FeAuZn (space group P4/nmm, tetragonal) by PBEsol → magnetic moment per atom 0.70 μ_B/atom